First-principles data

crystal  space group  case  theory  ¹⁷O A_iso [MHz]  anisotropic part b of the ¹⁷O hyperfine interaction (A∥ = a_iso + 2b) [MHz]  ¹⁷O quadrupolar coupling constant C_Q [MHz]  net spin within the atom's Voronoi cell [electrons]
ordered Hf0.5Zr0.5O2  Pc  defect pair of a W-on-Hf substitution and a vacancy on the Hf sublattice, polar orthorhombic phase, Hf and Zr in alternate (001) planes, charge -3, spin 1/2, about C1 symmetry, nucleus: O with 1 W at 2.02 Å, 2 Zr at 2.15 to 2.26 Å and 1 Hf at 2.37 Å, 2.02 Å from the atom with the most spin  DD-PBE0 on HSE06 geometries  1.55  -4.06  -2.73  0.030